DFT results

Crystal  Space group  System  Method  Remark  Result
Sr2YTaO6(010) surface  P21/c, #14  t_film = 11.7 Å  r²SCAN+D3(BJ)-ATM  -  ionization potential 5.82 eV
Hf2BiSb5  Cm, #8  -  PET-OMat-S (machine-learned potential)  -  average volume per atom 25.8 Å^3/atom
V4Mn3Mo  Im-3m  -  rMS-RPBEl  doubtful  computed electronic band gap 0.00 eV
MgCd3SSe3  Cm  Ga substituting for Mg, 1 in 4  r2SCAN  -  unit-cell parameter a 15.73 angstrom; b lattice parameter 4.265 angstrom; lattice parameter c 7.398 angstrom; average of the 4 shortest interatomic distances from the doping site 2.520 angstrom; per-atom volume change ΔV/V0 0.361 %
WMo5Al2  P-4m2, #115  titanium substitutional on tungsten, 1-in-4 replacement  r2SCAN  -  density of electronic states g(E) within roughly 0.4 eV on either side of the Fermi level 0.404 states/eV per atom
RbGeBr2I  P21/m, #11  tellurium substitutional on iodine, 1-in-6 replacement  PBEsol  doubtful: the cells may differ in a second way, such as a distortion that only some of them made, so their differences needn't come from the stated change  average distance from the impurity site to its closest neighbour 2.743 angstrom; per-atom volume change ΔV/V0 4.817 %
HfTiSnS6  R3, #146  2D sheet, 1L nanosheet  PET-OMat-S+D3(BJ) (machine-learned potential)  -  E_form -1.06 eV per atom
In5S7  C2/m  -  HSE06  -  computed electronic band gap 0.00 eV